DFT results

formula; symmetry; system; experiment; functional; remark; surface energy per unit area [J m-2]
PbSeSnTe (11-20) surface; #160; 6.6 Å thick; -; LDA; -; 0.5
orthorhombic GeN2Zn (100) surface; -; 8.2 Å thick; -; PBEsol+D3; doubtful: it includes the strain energy of another functional's geometry; 2.2
Mo (110) surface; -; 6.7 Å thick; Mo (Im-3m): mean surface energy 1.96 J/m² (solid at melting point); r²SCAN+D3(BJ)-ATM+SOC; -; 3.4
CMgPbSe (11-20) surface; #160; 3.9 Å thick; -; PET-OMat-S (machine-learned potential); -; 0.4
ordered Hg0.5Zn0.5Se (11-20) surface; #160; 10.4 Å thick; -; LDA; -; 0.3
As2BaGa2 (010) surface; #14; 15.2 Å thick; -; PET-MAD-S 1.6+D3(BJ) (machine-learned potential); -; 1.0
W2MoN3; P-62m; (10-10) surface, 12.9 Å film; -; r²SCAN; doubtful: it includes the strain energy of another functional's geometry; 2.2
MoOs (11-20) surface; #187; 8.3 Å thick; -; PET-OMAD-S (machine-learned potential); -; 3.1
Co3Pd2 (001) surface; #12; 12.3 Å thick; -; MEAM (force field); -; 2.2
HfO4Si (100) surface; #125; 10.1 Å thick; -; r²SCAN; doubtful: it includes the strain energy of another functional's geometry; 1.0
CNNb2 (100) surface; #44; 4.5 Å thick; -; MACE-MPA-0 (machine-learned potential); -; 2.3
CrB-type SiZr (001) surface; -; 9.4 Å thick; -; LDA; doubtful: it includes the strain energy of another functional's geometry; 2.1
Fe2MnNi3 (001) surface; #10; 6.1 Å thick; -; LDA; doubtful: it includes the strain energy of another functional's geometry; 3.2
CoMnTi2 (110) surface; #123; 6.2 Å thick; -; SevenNet-l3i5 (machine-learned potential); -; 1.8
CHfNW (11-20) surface; #156; 5.9 Å thick; -; PET-OMAD-S (machine-learned potential); -; 2.9
EuGe2-type CaSi2 (11-20) surface; -; 15.5 Å thick; -; PET-OMAD-S (machine-learned potential); -; 0.7
ordered Ga0.5Al0.5As0.5Sb0.5 (11-20) surface; #156; 4.2 Å thick; -; PBE; -; 0.4
Cr7W6 (10-11) surface; #166; 8.2 Å thick; -; r²SCAN; doubtful: it includes the strain energy of another functional's geometry; 3.6
ordered AlAs0.5Sb0.5 (11-20) surface; #156; 6.3 Å thick; -; PBEsol; -; 0.6
Cu2Pt (010) surface; #11; 5.4 Å thick; -; r²SCAN; -; 1.9
Ruddlesden-Popper Ba2S4Zr (100) surface; -; 9.9 Å thick; -; PBEsol; -; 0.5
AlAsAuBr (010) surface; #9; 18.2 Å thick; -; r²SCAN+D4; doubtful: it includes the strain energy of another functional's geometry; 0.4
Co3Ga (0001) surface; #194; 8.1 Å thick; -; PBE; doubtful: it includes the strain energy of another functional's geometry; 1.5
GeNiPd (100) surface; #129; 9.1 Å thick; -; MACE-MPA-0 (machine-learned potential); -; 1.4